Computed values

Calculations on H_P in ordered InAs0.25P0.75 in P-43m, #215 (ordered phase of the alloy) with r2SCAN+rVV10 yield a net atomic charge of H from Bader analysis, defect charge state +2 of -0.45 e and a net atomic charge of H from Bader analysis, defect charge state 0 of -0.45 e. With transition-state theory on ωB97M-V//r2SCAN+rVV10, we obtain for the ligand transfer O* + NbF5 → O-NbF4* + F*, which hands F to a top Hf atom (originally bonded to 5 O) on bare amorphous HfO2 (1.19 nm² cell) (remark: not checked against measurements; a higher saddle may lie on the way; a ligand has nearly transferred in the adsorbed state; one patch of a glass that a learned potential made) a log10 of the unimolecular rate constant in s⁻¹ at 150 °C, adsorbed state to transition state of 10.9, a log10 of the unimolecular rate constant in s⁻¹ at 250 °C, adsorbed state to transition state of 11.2 and a log10 of the unimolecular rate constant in s⁻¹ at 350 °C, adsorbed state to transition state of 11.5.